formula	symmetry	functional	result
monoclinic Y2Au2S3O	#6	DFT (PBEsol)	hole effective mass (harmonic mean over directions) 0.817 mₑ; highest Γ-point phonon frequency of the simulation cell 549.9 cm⁻¹
RbTlPdF3Br	Pm	HSE06 hybrid DFT	computed Eg (direct) 2.945 eV
NaAgS	Cmme	DFT (PBEsol)	ε(0) 6.5
tetragonal RbCdF2Br	#99	AFQMC	cohesive energy per atom 3.239 eV atom⁻¹